| Formula | System | Functional | Remark | Gibbs free energy of the first intermediate (adduct) relative to the separated reactants at 25 °C [kJ/mol] | ΔG of the second intermediate vs. separated reactants (bond broken, new group bound to the center, 25 °C) [kJ/mol] |
|---|---|---|---|---|---|
| Si-H bond cleavage in Si(OSiH$_3$)$_3$-H (cluster model of Si native oxide) by aqueous OH⁻ | 3 additional explicit water molecules, 1 M etchant, associative mechanism | DLPNO-CCSD(T)/CBS//B3LYP-D4 plus ωB97M-V/SMD solvation | this method missed its lab check | 10.4 | 28.1 |